First-principles data

- trigonal EuSnN2 (space group P3m1), (11-20)-oriented surface, 3.8 Å film: DFT-PBE net magnetic moment 1.63 μB per atom
- alpha-Ga2O3 (space group R-3c), (0001)-oriented surface, 4.5 Å film: rev-vdW-DF2 calculated band gap 2.22 eV [expt.: bulk Ga2O3 (α, corundum, R-3c): band gap = 5.1 eV]
- orthorhombic K4Pb2P2BrCl (space group Immm): DFT-PBE formation energy -0.62 eV per atom
- 2H-TaS2, neutral missing sulfur atom (VS), 24-atom cell, S-rich: PBE+D3(BJ) formation energy 2.95 eV
- Mg2Cd2HgTeSe4 (space group C2), (100) surface, 14.5 Å film: HSE06@PBE (remark: doubtful: the cells may differ in a second way, such as a distortion that only some of them made, so their differences needn't come from the stated change) calculated smallest direct gap 1.880 eV
- rhombohedral SiSn (space group R-3m), (10-11)-oriented surface, 3.6 Å film, hydrogen-capped: DFT-PBE ionization potential 5.14 eV
- GeSi5N8 (space group I-4), neutral Si vacancy (site 1 of 2), 28-atom cell: DFT (LDA) mean outward shift of the defect site's first shell of neighbours 0.190 Å, largest shift of a host atom 0.234 Å
- zinc-blende GaAs (space group F-43m): DFT-HSE06 calculated band gap 1.39 eV [expt.: band gap = 1.5 eV (0 K)]
- trigonal In3AsSb2 (space group P3m1), neutral antimony on the arsenic site (SbAs), 24-atom cell, from the pure elements: PET-OMAD-S (machine-learned potential) formation energy 0.15 eV
- rhombohedral BaSrTi2O6 (space group R3m): HSEsol calculated widest gap near the Fermi level 3.575 eV, calculated gap between filled and empty levels 3.575 eV [expt.: Ba0.5Sr0.5TiO3 (alloy, Pm-3m): optical gap = 3.2 eV (film, spin-coated at 8000 rpm on Si(100), annealed 850 C, reflectance Tauc plot)]
- HfSSe (space group P3m1), sheet, 4 layers: PBE+D3(BJ) mean distance to the nearest neighbour 2.585 Å, height between the outermost atoms 20.86 Å, mean spacing of the layers 5.937 Å
- orthorhombic SnSiO4 (space group Cmmm), neutral missing oxygen atom (VO) (3-fold site), 24-atom cell, from the pure elements: DFT-PBEsol formation energy 3.86 eV
- cubic AlB3P4 (space group P-43m): DFT-PBE (remark: doubtful) static dielectric constant 10.2
- trigonal AuCuSb2 (space group P-3m1): DFT-PBEsol lattice constant a 4.289 Å, lattice constant c 5.243 Å, density 10.02 g/cm³, mean distance to the nearest neighbour 2.684 Å, shortest distance between two atoms 2.621 Å
- orthorhombic Sn2SSe (space group Pmn21), neutral missing selenium atom (VSe), 32-atom cell: DFT (LDA) calculated widest gap near the Fermi level 0.386 eV, calculated gap between filled and empty levels 0.386 eV
- orthorhombic NbMo (space group Cmmm), (010)-oriented surface, 9.1 Å film: DFT (LDA) (remark: doubtful: it includes the strain energy of another functional's geometry) surface energy 2.78 J/m²
- chalcopyrite ZnGeAs2 (space group I-42d), neutral missing germanium atom (VGe), 32-atom cell, from the pure elements: DFT-PBEsol formation energy 2.91 eV
- hexagonal H4NF, (10-10)-oriented surface, 7.5 Å film: DFT-PBEsol ionization potential 6.53 eV
- zinc-blende CdS (space group F-43m): DFT-r2SCAN calculated band gap 1.53 eV [expt.: band gap = 2.4 eV (sphalerite)]
- InTe-II, (001)-oriented surface, 9.4 Å film: r2SCAN+SOC density of states within about 0.2 eV of the Fermi level 0.399 states/eV per atom
- monoclinic Li2HfO3 (space group C2/m): rVV10 (remark: doubtful: it includes the strain energy of another functional's geometry) formation energy -2.99 eV per atom [expt.: Li2HfO3 (monoclinic, C2/c): formation enthalpy = -1774 kJ/mol (298 K)]
- ZrO2, (100)-oriented slab, about 7 Å thick, with Se for the outermost O: DFT-PBEsol (remark: doubtful) work function 4.14 eV
- L12 Pd3Pt (space group Pm-3m): MACE-MPA-0 (machine-learned potential) shear modulus (Hill average) 55.96 GPa, Young's modulus (Hill average) 151.7 GPa, energy of mixing from Pt and Pd in the Fm-3m structure -21.95 meV/atom, Poisson's ratio (Hill average) 0.355, longitudinal speed of sound in a polycrystal 4.245 km/s, transverse speed of sound in a polycrystal 2.010 km/s
- orthorhombic SnSi2Ge3 (space group Imm2), (010)-oriented surface, 12.1 Å film, hydrogen-capped: LAK ionization potential 4.30 eV